compound	space group	system	functional	total magnetic moment per cell [μ_B]	maximum local spin moment [μ_B]
LiNbO₂ (lithium niobium oxide)	R3m	Mo at the Nb position (Mo_Nb), substitution level 1/13	r2SCAN	1	0.286